We ran r2SCAN on a (100)-oriented L10 GaMn surface and found that its work function Φ is 3.99 eV.
We ran r2SCAN on the (001) surface of MnFeB (C2/m) and found that its work function Φ is 3.87 eV.
We ran r2SCAN on a (001)-oriented C11b Al2Fe surface and found that its work function Φ is 3.32 eV.
We ran r2SCAN on a (112)-oriented ThCr2Si2-type Pd2BaAs2 surface and found that its work function Φ is 3.53 eV.
When a (11-20)-oriented trigonal Al3Ni2Mn surface (P-3m1) is calculated with r2SCAN, the work function Φ is 4.67 eV.
When a (10-10)-oriented hexagonal vanadium(III) nitride surface (P63/mmc) is calculated with r2SCAN, the work function Φ is 4.21 eV. Experiment gives VN (Fm-3m) a work function of 3.56 eV.
When the (111) surface of Mn2FeRu (P4/mmm) is calculated with r2SCAN, the work function Φ is 4.63 eV.
When a (311)-oriented cubic GaBiBa2O6 surface (Fm-3m) is calculated with r2SCAN, the work function Φ is 4.17 eV.
We ran r2SCAN on a (118)-oriented tetragonal MnMo3 surface (P4/mmm) and found that its work function Φ is 4.13 eV.
When a (210)-oriented cubic InMoV2 surface (Fm-3m) is calculated with r2SCAN, the work function Φ is 4.04 eV.
We ran r2SCAN on the (01-12) surface of Ba3Sn4Ge2 (P-3m1) and found that its work function Φ is 3.49 eV.
When a (331)-oriented cubic AlPtSc2 surface (Fm-3m) is calculated with r2SCAN, the work function Φ is 3.62 eV.
We ran r2SCAN on a (110)-oriented cubic SnRu2Lu surface (Fm-3m) and found that its work function Φ is 4.15 eV.
When a (001)-oriented tetragonal Co2MnAs surface (I-4m2) is calculated with r2SCAN, the work function Φ is 4.36 eV.
When the (010) surface of GaAsSe (Pm) is calculated with r2SCAN, the work function Φ is 5.27 eV.
We ran r2SCAN on a (114)-oriented D022 Pd3V surface and found that its work function Φ is 4.52 eV.